rev-vdW-DF2 gives the Al(CH3)3* → Al(CH3)2* + CH3* step on a mixed Al/Sc-terminated Al3Sc(111) slab carrying 7.7 co-adsorbed Br per nm² (A = 1.16 nm²) a length of the breaking Al-C bond in the transition state of 2.43 Å, a magnitude of the TS imaginary frequency with the slab atoms held fixed of 68 cm⁻¹, a Bader charge on the adsorbate in the transition state (net) of -0.23 e and a ΔZPE‡ (forward) of 0.05 eV.
rev-vdW-DF2 gives the ethylcyclopentadienyl elimination step Al(CH3CH(CH2)CH3)(EtCp)* ⟶ Al(CH3CH(CH2)CH3)* + EtCp* on a RuAl(110) slab with mixed Al/Ru termination a length of the breaking Al-C bond in the transition state of 2.78 Å, a magnitude of the TS imaginary frequency with the slab atoms held fixed of 104 cm⁻¹, a Bader charge on the adsorbate in the transition state (net) of 0.21 e and a ΔZPE‡ (forward) of 0.00 eV.